Calculated properties

compound; system; theory; remark; result
bare W(110); "C atom (in CH3; bonded to 3 H, and to 3 W of the surface) of the adsorbed product of the step NMe2* → NMe* + CH3* (earlier: NMe2 is adsorbed alone), coverage 0.88 per nm²"; r²SCAN on r²SCAN+rVV10 geometries; the product may have lower forms; "Bader charge of C (ground state) -0.58 e; Bader charge of C (with the core hole, counting its charge) -1.29 e; adsorbate's gain of Bader electrons with the core hole (which overstates the charge transfer) 0.62"
adsorbed AlH3(N(CH3)3) on RuAl(110) with Al/Ru termination; -; detailed balance with unit sticking on rev-vdW-DF2; this method missed its lab check on binding energies; "log10 of the desorption rate constant in s⁻¹ (200 °C) -21.8; log10 of the desorption rate constant in s⁻¹ (300 °C) -15.1; log10 of the desorption rate constant in s⁻¹ (400 °C) -10.4"